DFT results

When Fe4Pt4AlGa (space group P2/m) is calculated with LDA (remark: doubtful: it includes the strain energy of another functional's geometry), the alloy formation enthalpy from the C2/m parent compounds Fe2Pt2Al and Fe2Pt2Ga is -1.411 meV/atom.